Calculated properties

PBE gives Ba2AlF7 (space group P42/m) a net magnetization of 0.00 μB/atom.
r²SCAN+U predicts that cubic rubidium manganese trichloride has a mean atomic volume of 26.1 A^3/atom.
r²SCAN+rVV10 gives As1 Bi1 Mn1 O1 (space group P4/nmm) a mean atomic volume of 17.9 A^3/atom.
r2SCAN gives CaCoN (space group P42/mmc) a largest atomic magnetic moment of 1.40 μ_B, a μ_0M_s of 0.00 T and an E(lowest non-FM order) − E(FM) of -241 meV per magnetic atom.